Calculated properties

SiH<sub>2</sub>Cl<sub>2</sub> adsorbed on a chlorinated α-Al<sub>2</sub>O<sub>3</sub>(0001) surface with 5.1 Cl per nm² in terminal sites and 5.1 OH per nm² in bridging sites, 0.73 intact molecules per nm² by r2SCAN+rVV10 -> shortest adsorbate-surface Cl···Cl contact (non-bonded) 3.61 Å, largest Δr(Si–H) upon adsorption -0.001 Å, largest Δr(Si–Cl) upon adsorption 0.000 Å